DFT results

W4Ag (I4/mmm) by PBEsol => bulk modulus 252 GPa
ordered Ag2Se0.5Te0.5 (Pc, #7) by PBEsol => bulk modulus 72 GPa
MgTaVO6 (Amm2, #38) by PBEsol => bulk modulus 63 GPa
PbSbAsO6 (P312) by PBE => bulk modulus 100 GPa
ordered Ba0.5Sr0.5Zr0.5Ti0.5O3 (Pmm2, #25) by rigid-ion Morse (force field) (remark: doubtful) => bulk modulus 172 GPa
TiNbC (P3m1, #156) by PET-OMAD-S (machine-learned potential) (remark: doubtful: the cell is unstable against strain in DFT) => bulk modulus 163 GPa
ordered Ta0.5Nb0.5SbO5 (P1, #1) by MACE-MPA-0 (machine-learned potential) => bulk modulus 118 GPa
rock-salt PbTe (Fm-3m) by PBEsol => bulk modulus 45 GPa; vs expt.: bulk modulus 38.9 GPa (6-coordinated)